Relaxed structures from a DFT study of the reaction O-ZnCl* + H → O-Zn* + HCl (ligand's removal by a hydrogen atom; following O-H* + ZnCl2 → O-ZnCl* + HCl; the grafted Zn is bonded to one O and one OH of the surface) on α-cristobalite SiO2(101) with 4.9 single silanols per nm²

They can include metastable forms and reference structures, such as a clean host or a free molecule. Learned potentials proposed many of the starting structures, and made any amorphous part.

A slab (H15O64Si32Zn, net moment 1 μB), relaxed in r2SCAN+rVV10 with the first 40 atoms held:
112
Lattice="12.8567 0 0 -2.0524 12.6918 0 0 0 25" pbc="T T F"
H 7.08 2.814 6
H 3.353 5.987 6
H -0.375 9.16 6
H 8.755 12.333 6
H 1.73 0.184 6.474
H 10.859 3.357 6.474
H 7.132 6.53 6.474
H 3.405 9.703 6.474
O 5.86 1.102 7.332
O 2.133 4.275 7.332
O 11.262 7.448 7.332
O 7.535 10.621 7.332
Si 6.589 2.542 7.355
Si 2.862 5.715 7.355
Si -0.866 8.888 7.355
Si 8.264 12.061 7.355
Si 2.254 0.294 7.843
O 9.266 0.518 7.774
Si 11.383 3.467 7.843
O 5.539 3.691 7.774
Si 7.656 6.64 7.843
O 1.812 6.864 7.774
Si 3.929 9.813 7.843
O 10.942 10.037 7.774
O 0 2.816 7.898
O 9.129 5.989 7.898
O 5.402 9.162 7.898
O 1.675 12.335 7.898
Si 5.232 0.017 8.345
O 2.383 1.84 8.29
Si 1.505 3.19 8.345
O 11.512 5.013 8.29
Si 10.634 6.363 8.345
O 7.785 8.186 8.29
Si 6.907 9.536 8.345
O 4.058 11.358 8.29
O 7.806 2.577 8.414
O 4.078 5.75 8.414
O 0.351 8.923 8.414
O 9.48 12.096 8.414
Si 9.102 1.719 8.848
Si 5.375 4.892 8.843
O 10.409 2.671 8.867
O 6.682 5.842 8.867
Si 1.652 8.066 8.857
O 2.956 9.018 8.861
Si 10.778 11.24 8.852
O -0.776 12.195 8.866
O 5.262 0.674 9.817
O 1.536 3.808 9.836
O 10.686 6.974 9.838
O 6.93 10.166 9.831
O 8.883 1.143 10.34
O 5.156 4.293 10.327
O 1.472 7.5 10.357
O 10.564 10.692 10.356
O 1.877 11.582 11.183
Si 4.666 0.32 11.272
O 0.16 2.114 11.297
Si 0.927 3.541 11.3
O 9.314 5.28 11.294
Si 10.088 6.705 11.309
O 5.612 8.44 11.295
Si 6.336 9.887 11.305
O 3.592 1.468 11.692
O -0.097 4.72 11.682
O 9.055 7.89 11.665
O 5.295 11.054 11.694
Si 5.731 4.458 11.826
O 10.917 0.638 11.949
Si 9.438 1.284 11.85
O 7.2 3.799 11.943
Si 2.011 7.683 11.879
Si -1.722 10.814 11.865
O 3.482 7.034 12.034
O -0.244 10.2 11.964
O 9.574 2.836 12.3
Si 8.714 4.205 12.333
O 5.855 6.002 12.257
O 2.126 9.228 12.313
O 5.853 0.388 12.36
Si 12.422 1.044 12.35
O 2.134 3.547 12.383
O 11.257 6.714 12.422
Si 5.017 7.386 12.378
O 7.543 9.927 12.381
Si 1.283 10.612 12.364
O -1.612 12.371 12.35
Si 3.446 2.682 12.73
O 8.448 0.497 12.847
O 4.733 3.643 12.814
Si -0.265 5.878 12.813
O 0.992 6.882 12.843
Si 8.835 9.046 12.779
O 10.131 10.015 12.849
Si 5.098 12.221 12.807
O 12.519 1.766 13.813
O 8.821 4.918 13.798
O 1.431 11.354 13.764
O 5.121 7.986 13.878
O 3.22 1.955 14.208
H 5.994 8.221 14.212
O 8.488 8.376 14.219
H 12.143 4.304 14.313
O -0.388 5.208 14.283
O 4.904 11.636 14.299
H 8.9 7.528 14.411
H 4.063 11.199 14.471
H 12.648 1.192 14.577
H 8.562 4.404 14.565
Zn 0.354 12.596 14.605
H 2.926 2.535 14.918
